Simulation summary

## the first transition state in the aqueous oxidation of the Si-P bond of SiH2(OH)-PH2 (a cluster model of phosphorus-doped silicon) by peracetic acid, 3 further explicit waters, etchant at 1 mol/L, multistep oxidation; at this point: P-O forms and O-O breaks
ωB97M-V/SMD//B3LYP-D4 results
Wiberg index of the scissile Si–P bond to the leaving group: 0.91
intrinsic atomic orbital partial charge on the central silicon atom: 1.02 e
intrinsic atomic orbital (IAO) charge of the departing phosphorus: -0.03 e